Computed values

## interstitial Na atom in fluorinated silicate glass (SiOF) containing 7% F, EF halfway between the valence and conduction band edges
DD-PBE0 on r²SCAN geometries results
remark: not checked against measurements; the glass is a bond-switching model
stable charge state q: 1 e

## Co interstitial in a-GeSe2, EF halfway between the valence and conduction band edges
r²SCAN+rVV10 on r²SCAN geometries results
remark: not checked against measurements; a learned potential made the glass; the guest binds to a flaw of the glass in some cells
stable charge state q: 0.00 e

## Si (Fd-3m), interstitial Si at the 90° Shockley partial, Burgers vector 1/6⟨112⟩, line along ⟨110⟩, glide plane (111), core structure: glide set, with the double-period reconstruction, one defect per 15.4 Å of line
HSE06 on r²SCAN geometries results
remark: not checked against measurements
ground-state charge of the core-segregated defect with EF at the middle of the band gap: 0.00 e
most stable charge state in the bulk with the Fermi level at mid-gap: 2 e
+1/0 charge-state transition energy at the dislocation core, referenced to the bulk valence band edge: 0.53 eV
0/-1 charge-state transition energy at the dislocation core, referenced to the bulk valence band edge: 0.79 eV
ε(+2/+1) − E_VBM in the bulk: 0.70 eV
ε(+1/0) − E_VBM in the bulk: 0.76 eV

## extra Li atom in borophosphosilicate glass with 3 B and 2 P per 14 Si, EF halfway between the valence and conduction band edges
HSE06 on r²SCAN geometries results
remark: not checked against measurements; the glass is a bond-switching model
stable charge state q: 1 e